Computed values

[r2SCAN+rVV10] Ir(111), with a quarter layer of O in fcc hollows (2×2), surface Ir atom (bonded to 9 Ir, and to Si of the adsorbate; 1.2 Å below the adsorbate-free surface's top heavy atom) beside intact adsorbed SiF2, coverage 0.98 per nm² (remark: a bond of the surface opens): shortest Ir-Ir bond distance = 2.71 angstrom, maximum Ir–Ir bond length = 2.76 angstrom, r(Ir_surf–Si_ads) = 2.36 angstrom